Calculated properties

At the ωB97X-D3(BJ) level, gaseous Pt(CH3CH2O)(MeCp)(CH3)2 shows a dipole moment of 3.26 D.
According to ωB97X-D3(BJ), gaseous BBr(CH3)2 has a dipole moment of 1.92 D.
At the ωB97X-D3(BJ) level, gaseous NbH(O)Cp2 shows a dipole moment of 3.45 D.
According to ωB97X-D3(BJ), gaseous Ru(tmm)Cl2(CO)2 (tmm: trimethylenemethane) (remark: a species has a lower, rearranged form) has a dipole moment of 3.94 D.
At the ωB97X-D3(BJ) level, gaseous Rh(PH2)(chd) (chd: 1,3-cyclohexadiene) shows a dipole moment of 3.56 D.
At the ωB97X-D3(BJ) level, gaseous AlH(CH3)(PH2) shows a dipole moment of 1.34 D.
According to rev-vdW-DF2, gaseous Fe(C11H19Si)2 (C11H19Si has SMILES CC(C)(C)[Si](C)(C)[c-]1cccc1) (from the crystal with space group Pbcn, 4 formula units per primitive cell) has a dipole moment of 0.19 D and a mean Fe-C bond length of 2.038 Å.
At the ωB97X-D3(BJ) level, gaseous Al(SiHClCH3)(CH3)2 shows a dipole moment of 1.73 D.
At the ωB97X-D3(BJ) level, gaseous SiCl(CH3)2(OC(CH3)(O)) shows a dipole moment of 0.93 D.
According to ωB97X-D3(BJ), gaseous MoH(CH3O)I4 has a dipole moment of 4.17 D.
According to ωB97X-D3(BJ), gaseous SiHBr(N(CH3)2)2 has a dipole moment of 2.49 D.
According to ωB97X-D3(BJ), gaseous In(OH)3 has a dipole moment of 0.01 D.
At the rev-vdW-DF2 level, gaseous Mn2(C8H20O4Sb)4 (derived from the crystal (space group P-1, 1 formula unit per primitive cell)) shows a dipole moment of 0.00 D and a mean Mn-O bond length of 2.189 Å.
According to rev-vdW-DF2, gaseous Y(hmds)(C10H9)2 (C10H9 has SMILES Cc1cc2cccc[c-]2c1) (from the crystal with space group P21/c, 4 formula units per primitive cell, hypothetical packing copied from the Gd analogue) has a dipole moment of 1.13 D, a mean Y-N bond length of 2.217 Å and a mean Y-C bond length of 2.679 Å.
At the ωB97X-D3(BJ) level, gaseous TaBr2I3 shows a dipole moment of 0.01 D.